| formula | symmetry | case | functional | remark | conduction-band effective mass [m_0] |
|---|---|---|---|---|---|
| Ga4TeSe3 | P2/m | - | LDA | - | 0.11 |
| MoW3Se2Te6 | Pmm2 | - | GLLB-SC | - | 0.59 |
| Ga4Al3InO12 | R3 | - | PBEsol | - | 0.26 |
| Al4As3P | P-43m | - | PBEsol | - | 0.30 |
| BiSbSeTe2 | R3m | - | GLLB-SC | doubtful: the gap is so narrow that the bands may be inverted | 0.18 |
| Ga2AlInO6 | R3 | - | PBEsol | - | 0.25 |
| WMoS3Te | Pm | - | rev-vdW-DF2 | doubtful | 0.65 |
| GeBiSbTe4 | R3m | two-dimensional structure, 1 ML | rVV10 | doubtful: the gap is so narrow that the bands may be inverted | 0.09 |